DFT results

crystal; space group; case; functional; remark; result; experimental value
ZrIrPtZn; I-4m2; (100) surface, 6.1 Å film; PET-OMAD-S (machine-learned potential); -; surface energy per unit area 2.08 J/m^2; -
(110)-oriented VSnS4 surface; #74; 9.8 Å thin film; LDA; doubtful; net magnetic moment μ 0.12 μ_B/atom; -
V3SnO8; #3; -; r2SCAN; -; "electronic density of states near the Fermi level (within about 0.4 eV) 0.259 states/eV per atom; spin polarization near the Fermi level 99.74 %; largest local spin magnetic moment μ_spin 0.992 μB"; -
MgLaGa2Al; I-4m2; neutral Mg vacancy, 25-atom cell; LDA; -; electronic density of states near the Fermi level (within about 0.4 eV) 0.388 states/eV per atom; -
copper indium selenide (CuInSe2); #121; -; PBEsol; -; incompressibility 22 GPa; CuInSe2 (I-42d): bulk modulus = 75 GPa
HfTeSe4; #10; atomically thin sheet, 3 layers thick; r2SCAN+D3(BJ); -; valence band maximum below the vacuum level 5.74 eV; -
(001)-oriented rock salt neptunium monosulfide surface; -; 13.5 Å thin film; PBEsol+SOC; -; net magnetic moment μ 1.64 μ_B/atom; -
SrBi2O4; #12; Ga_Bi defect (site 2 of 2), 1-in-8 replacement; rVV10; -; "calculated largest energy gap near the Fermi level 2.440 eV; calculated gap between the highest occupied and lowest unoccupied levels 2.440 eV"; -